Computed values

A neutral native zinc interstitial (Zn_i) in ScNiZn3 (Pm-3m) (vs. pure elements, 30 atoms/cell) was studied in SCAN (remark: doubtful: it includes the strain energy of another functional's geometry), where its formation energy equals 1.1 eV.

A 2D slab of MnSn2O2Cl2 (C2/m) (1-layer slab) was studied in vdW-DF-cx (remark: not the ground state), where its ionization potential equals 4.8 eV.

Within HSE06, Al4PAs3 (P3m1) is found to have a computed smallest direct gap of 2.555 eV and a hole mass (harmonic mean over directions) of 0.333 m_e.

Within PBEsol+D3(BJ), a neutral gallium vacancy (V_Ga) (site 1 of 8) in Ga8Se3S5 (P1) (vs. pure elements, 32 atoms/cell) (remark: doubtful: it includes the strain energy of another functional's geometry) is found to have a formation energy of 3.6 eV.

Within SevenNet-l3i5 (machine-learned potential), the (110) facet of Y5Ru4Ni (P4/mmm) (thickness t = 9.5 Å) is found to have a surface energy of 1.1 J/m².

Within r²SCAN+D3(BJ), hafnium iodide (P-1) is found to have a computed widest gap near the Fermi level of 2.423 eV and a computed gap between filled and empty levels of 2.423 eV.

Within LDA, a neutral zirconium antisite on the hafnium site (Zr_Hf) (next to 6 Se) in Hf2Zr2S3Se5 (P1) (vs. pure elements, 24 atoms/cell) (remark: doubtful: it includes the strain energy of another functional's geometry) is found to have a formation energy of -0.1 eV.

The neutral lithium interstitial (Li_i) in Zr3Ni4Sb2As2 (Fmm2) (vs. pure elements, 33 atoms/cell) was studied in HSE06 (remark: doubtful: it includes the strain energy of another functional's geometry), where its formation energy equals -1.2 eV.

A lead atom occupying a gallium lattice site (Pb_Ga) (site 1 of 2) in In3GaAs4 (Cm) (1 of 6 replaced) was studied in HSE06, where its computed gap between filled and empty levels equals 0.000 eV.

The (010) facet of In2Al2PSb3 (Cm) (thickness t = 10.9 Å) was studied in PET-MAD-S 1.6 (machine-learned potential), where its surface energy equals 0.6 J/m².

Within SCAN+rVV10, a 2D slab of Ge18S18AsSe17 is found to have a density of states within about 0.4 eV of the Fermi level of 0.202 states/eV per atom.

Within r²SCAN, the (010) facet of Zr4Co (Ibam) (thickness t = 12.6 Å) is found to have a surface energy of 1.6 J/m².